First-principles data

According to r2SCAN+U, V2TiO4 in Imma has a shear modulus of 62 GPa and a Young's modulus of 166 GPa.

At the r2SCAN level, GeSi2N4 in P-3 shows a formation energy of -0.9 eV/atom.

According to r2SCAN, ZrGa2ZnN4 in P3m1 (treated as non-magnetic) has a formation energy of -0.9 eV/atom.

At the r2SCAN+U level, beta-copper(II) niobate shows a gain of a spin spiral over the lowest collinear order of 0.0 meV per magnetic atom, an angle from collinear of the spiral's nearest spins that turn of 0.00 ° and a twist of the spin spiral of 0 ° per nm.

According to r2SCAN+rVV10, PtY2Se5 in P-3m1 has a density of 5.77 g/cm³, an energy above competing phases of 143 meV/atom and a cohesive energy of 4.93 eV/atom.

According to r2SCAN, MoHfN in P4/nmm has a volume of 13 Å³/atom.

When MoSi2 (I4/mmm) is measured, the shear modulus is 191 GPa and the Young's modulus is 388.6 GPa (tetragonal, sample density 6.041 g/cm3, about 97% dense). At the r2SCAN level, C11b moly disilicide shows a shear modulus of 196.3 GPa and a Young's modulus of 454 GPa.

At the r2SCAN level, Ca2Cu2Te3 in C2/m shows a formation energy of -1.1 eV/atom.

At the r2SCAN level, SnAg2Sc in P3m1 shows a volume of 20 Å³/atom.

According to r2SCAN, MgInAlO4 in P4122 has a density of 5.04 g/cm³ and a cohesive energy of 5.36 eV/atom.

At the r2SCAN level, the (10-10) surface of FeRu3 in P63/mmc shows a work function of 4.8 eV.

According to r2SCAN+rVV10, HgCuPCl in P2_1/c has an energy above competing phases of 73 meV/atom and a cohesive energy of 2.80 eV/atom.

According to diffusion Monte Carlo on cohesion (with LDA's fixed nodes), BaCs12I14 in R-3 has a cohesive energy by diffusion Monte Carlo of 2.88 eV per atom.

At the r2SCAN+rVV10 level, InAlNbSe5 in P1 shows a net magnetic moment of 0.0 μB/atom.

At the r2SCAN+rVV10 level, NiP in P63/mmc shows a density of 6.10 g/cm³, a cohesive energy of 4.67 eV/atom and a states at Fermi level of 0.335 per eV per atom.

According to r2SCAN, La5Mn3N8 in Pmmm has a bulk modulus of 148 GPa.